First-principles data

Calculations on barium tungstate (BaWO4) (I41/amd, tetragonal) with r2SCAN yield a unit-cell edge length a of 8.031 Å, a lattice parameter c of 7.192 Å, a mass density of 5.515 g cm⁻³, a mean nearest-neighbour (NN) spacing of 1.941 Å and a minimum interatomic distance of 1.790 Å. In experiments on BaWO4 (tetragonal, I41/a), the density is 6.4 g/cm³.

With r²SCAN+D3(BJ), we obtain for S substituting for Te in HfZrSe3Te (P3m1) (1 in 4) a unit-cell edge length a of 3.795 Å, a lattice parameter c of 12.65 Å, an average nearest-neighbor distance at the 3-coordinate dopant site of 2.535 Å and a ΔV_atom/V_atom of -1.256 %.

With PBEsol, we obtain for a bromine-for-sulfur substitution (Br_{S}) (next to 3 Cd and 1 Hg) in CdHgS2 (P3m1, trigonal) (doped with 5.56% bromine) a unit-cell edge length a of 4.183 Å, a lattice parameter c of 6.789 Å, an average nearest-neighbor distance at the 4-coordinate dopant site of 2.891 Å and a ΔV_atom/V_atom of 2.322 %.

With r2SCAN, we obtain for germanium carbide (GeC) (Imm2, orthorhombic) a unit-cell edge length a of 2.730 Å, a b of 3.155 Å and a lattice parameter c of 20.24 Å.